Rb5AuO2Se (P4/mmm) / r2SCAN+rVV10 / mean Rb Bader volume 28.4 Å3 / mean Au Bader volume 39.0 Å3 / mean O Bader volume 15.8 Å3 / mean Se Bader volume 52.4 Å3
CmHP4O12 (P-1) / r2SCAN / opposite-spin valence band edge below the VBM 1.07 eV / fully spin-polarised energy range at the bottom of the conduction band 0.77 eV